## Ag3Br2I [P-6m2]
SevenNet-0 (machine-learned potential) results
E_f: -0.35 eV per atom

## Al4NPAs2 [R3m]
DFT (PBEsol) results
E_f: -0.44 eV per atom

## Pb4C3Ge [Amm2]
DFT (r2SCAN) results
E_f: 1.23 eV per atom

## Co8WTa2Ti [P3m1]
DFT (PBEsol) results
E_f: -0.22 eV per atom

## TaZrCSi [R3m]
DFT (r2SCAN) results
E_f: -0.59 eV per atom

## Hf2LaKO6 [P4/mmm]
DFT-LDA results
E_f: -3.70 eV per atom

## GaIr4Zr [F-43m]
SevenNet-l3i5 (machine-learned potential) results
E_f: -0.36 eV per atom

## MoCoSi [F-43m]
DFT (PBEsol) results
E_f: -0.25 eV per atom

## SbTaSe4 [Cmmm]
r²SCAN+SOC results
remark: doubtful: it includes the strain energy of another functional's geometry
E_f: -0.38 eV per atom

## AuPt [R-3m]
DFT (r2SCAN) results
E_f: 0.03 eV per atom

## delta-WN [P-6m2]
DFT-LDA results
E_f: -0.51 eV per atom
expt.: formation enthalpy -24.5 kJ/mol (δ, WC-type, 298 K)

## TaSiC2 [P3m1]
SCAN results
remark: doubtful: it includes the strain energy of another functional's geometry
E_f: 0.39 eV per atom